DD-r2SCAN gives Hf_Si–B_Si in alpha-quartz SiO2 (ground-state configuration in each charge state) (remark: the supercell may bias an open shell's anisotropy; not checked against measurements) a slope of the defect formation energy versus biaxial strain in the (001) plane (tensile positive) for charge state 0 of -31 meV/%, a strain sensitivity of the defect formation energy under [100] uniaxial tensile stress, signed minimum over orientations (q = 0) of -47 meV/% and a strain derivative of the defect formation energy for uniaxial stress along [100] (tensile strain positive), charge state 0, maximum over defect orientations of 43 meV/%.